Calculated properties

Calculations on the CH3C(CH2)N* + O* → CH3C(CH)N* + OH* step on the (321) surface of Mo with r2SCAN+rVV10//rev-vdW-DF2 (remark: not checked against measurements) yield a reaction energy with each species adsorbed separately of 0.23 eV.
With rev-vdW-DF2//r2SCAN+rVV10, we obtain for the reaction HfCp(NMe2)3 → C11H22HfN3* + H* (by C-H scission; HfCp(NMe2)3 = (cyclopentadienyl)tris(dimethylamido)hafnium) at a full inhibitor layer of C6H6 (bound by C6H6 → C6H6*; 2.5 per nm²) on clean Ru(0001) (1.57 nm² supercell) (remark: not checked against measurements; includes a rearrangement of the surface; the inhibitors move aside, over an unknown barrier) an E(adsorbed products) − E(separated reactants) of 0.36 eV.
With rev-vdW-DF2//r2SCAN+rVV10, we obtain for the reaction [C2H3O2]* + Ru(EtCp)(dmpd) → dmpd* + [C2H3O2]Ru(EtCp) (Ru(EtCp)(dmpd) = (2,4-dimethylpentadienyl)(ethylcyclopentadienyl)ruthenium) at a full inhibitor layer of acetic acid (bound by AcOH + OH* → C2H3O2* + H2O; 3.4 per nm²), less one molecule per cell, on amorphous SiO2 surface bearing 4.1 OH groups per nm² (1.45 nm² supercell) (remark: not checked against measurements; one patch of a glass that a learned potential made; the slab has a lower form) an overall energy change of reaction from isolated reactants to isolated products of 2.06 eV.